Computed values

crystal & symmetry & case & theory & result & experiment \\
\hline
In$_{2}$O$_{4}$Sr & Fd-3m & T = 300 K & r²SCAN & lattice thermal conductivity 9.7 W m-1 K-1; lattice thermal conductivity without isotope scattering 9.7 W m-1 K-1; lattice thermal conductivity of a polycrystal with 100 nm grains 5.3 W m-1 K-1; thermal diffusivity α (lattice only) 4.3 mm²/s; constant-volume heat capacity 2.26 MJ/(m³ K); anharmonic phonon linewidth as a percentage of phonon frequency (weighted by heat capacity) 2.1 & - \\
Ba2CrTaO6 & P63/mmc & at 600 K & r2SCAN+U & lattice thermal conductivity 3.1 W m-1 K-1; lattice thermal conductivity without isotope scattering 3.1 W m-1 K-1; lattice thermal conductivity of a polycrystal with 100 nm grains 2.5 W m-1 K-1; thermal diffusivity α (lattice only) 1.1 mm²/s; constant-volume heat capacity 2.88 MJ/(m³ K); anharmonic phonon linewidth as a percentage of phonon frequency (weighted by heat capacity) 3.0 & - \\
AsMgO$_{6}$Sb & P-31c & T = 600 K & r²SCAN & lattice thermal conductivity 5.5 W m-1 K-1; lattice thermal conductivity without isotope scattering 5.5 W m-1 K-1; lattice thermal conductivity of a polycrystal with 100 nm grains 4.3 W m-1 K-1; thermal diffusivity α (lattice only) 1.6 mm²/s; constant-volume heat capacity 3.47 MJ/(m³ K); anharmonic phonon linewidth as a percentage of phonon frequency (weighted by heat capacity) 2.6 & - \\
AlLaO$_{6}$Pt & P312 & T = 300 K & r²SCAN & κ$_{L}$ along a 4.0 W m-1 K-1; lattice thermal conductivity along [010] 4.0 W m-1 K-1; lattice thermal conductivity along [001] 3.7 W m-1 K-1 & - \\
NiPt$_{2}$Se$_{6}$ & C2/m & T = 300 K & r2SCAN+rVV10 & κ$_{L}$ along a 2.3 W m-1 K-1; lattice thermal conductivity along [010] 46 W m-1 K-1; lattice thermal conductivity along [001] 24 W m-1 K-1 & - \\
B$_{7}$Mg & Imma & T = 600 K & r²SCAN & κ$_{L}$ along a 6.9 W m-1 K-1; lattice thermal conductivity along [010] 4.1 W m-1 K-1; lattice thermal conductivity along [001] 6.4 W m-1 K-1 & - \\
mullite-type BiMn$_{2}$O$_{5}$ & - & T = 600 K & r2SCAN+U & lattice thermal conductivity 2.9 W m-1 K-1; lattice thermal conductivity without isotope scattering 2.9 W m-1 K-1; lattice thermal conductivity of a polycrystal with 100 nm grains 2.4 W m-1 K-1; thermal diffusivity α (lattice only) 0.87 mm²/s; constant-volume heat capacity 3.29 MJ/(m³ K); anharmonic phonon linewidth as a percentage of phonon frequency (weighted by heat capacity) 3.1 & - \\
Al$_{2}$CrCuS$_{8}$Ti$_{2}$ & Cm & T = 300 K & r²SCAN & κ$_{L}$ along a 8.2 W m-1 K-1; lattice thermal conductivity along [010] 8.2 W m-1 K-1; lattice thermal conductivity along [001] 8.0 W m-1 K-1 & - \\
CaO$_{3}$Zr & R3c & T = 300 K & r²SCAN & lattice thermal conductivity 8.7 W m-1 K-1; lattice thermal conductivity without isotope scattering 8.8 W m-1 K-1; lattice thermal conductivity of a polycrystal with 100 nm grains 5.5 W m-1 K-1; thermal diffusivity α (lattice only) 3.5 mm²/s; constant-volume heat capacity 2.50 MJ/(m³ K); anharmonic phonon linewidth as a percentage of phonon frequency (weighted by heat capacity) 1.9 & CaO3Zr (Pnma): thermal conductivity = 4.6 W/(m K) (commercial dielectric ceramic grade) \\
BaZnP2O7 & P-1 & at 300 K & r²SCAN & κ$_{L}$ along a 2.1 W m-1 K-1; lattice thermal conductivity along [010] 1.1 W m-1 K-1; lattice thermal conductivity along [001] 1.6 W m-1 K-1 & - \\
ordered AlSb$_{0.5}$P$_{0.5}$ & P-4m2 & T = 300 K & r2SCAN+rVV10 & lattice thermal conductivity 44 W m-1 K-1; lattice thermal conductivity without isotope scattering 45 W m-1 K-1; lattice thermal conductivity of a polycrystal with 100 nm grains 15 W m-1 K-1; thermal diffusivity α (lattice only) 29 mm²/s; constant-volume heat capacity 1.48 MJ/(m³ K); anharmonic phonon linewidth as a percentage of phonon frequency (weighted by heat capacity) 0.37 & - \\
Li$_{4}$O$_{7}$P$_{2}$ & P-1 & T = 600 K & r²SCAN & lattice thermal conductivity 2.9 W m-1 K-1; lattice thermal conductivity without isotope scattering 2.9 W m-1 K-1; lattice thermal conductivity of a polycrystal with 100 nm grains 2.4 W m-1 K-1; thermal diffusivity α (lattice only) 0.89 mm²/s; constant-volume heat capacity 3.28 MJ/(m³ K); anharmonic phonon linewidth as a percentage of phonon frequency (weighted by heat capacity) 6.4 & - \\
ordered In$_{0.5}$Al$_{0.5}$F$_{3}$ & R-3 & T = 600 K & r²SCAN & κ$_{L}$ along a 2.8 W m-1 K-1; lattice thermal conductivity along [010] 2.8 W m-1 K-1; lattice thermal conductivity along [001] 3.8 W m-1 K-1 & - \\
As$_{2}$K$_{2}$S$_{6}$Sn & P-3 & T = 300 K & r2SCAN+rVV10 & κ$_{L}$ along a 2.0 W m-1 K-1; lattice thermal conductivity along [010] 2.0 W m-1 K-1; lattice thermal conductivity along [001] 0.81 W m-1 K-1 & - \\
gugiaite (BeCa$_{2}$O$_{7}$Si$_{2}$) & - & T = 600 K & r²SCAN & κ$_{L}$ along a 2.6 W m-1 K-1; lattice thermal conductivity along [010] 2.6 W m-1 K-1; lattice thermal conductivity along [001] 1.7 W m-1 K-1 & - \\
AlBeNa$_{3}$O$_{8}$Si$_{2}$ & P2$_{1}$2$_{1}$2 & T = 300 K & r²SCAN & lattice thermal conductivity 4.0 W m-1 K-1; lattice thermal conductivity without isotope scattering 4.0 W m-1 K-1; lattice thermal conductivity of a polycrystal with 100 nm grains 2.8 W m-1 K-1; thermal diffusivity α (lattice only) 1.7 mm²/s; constant-volume heat capacity 2.33 MJ/(m³ K); anharmonic phonon linewidth as a percentage of phonon frequency (weighted by heat capacity) 2.6 & - \\